Calculated properties

[RPA@r²SCAN] BeMg3C2 (No. 224) (remark: doubtful: the cell and its end members may not have kept one structure): energy of mixing from Mg2C and Be2C in the Fm-3m structure = 241.5 meV/atom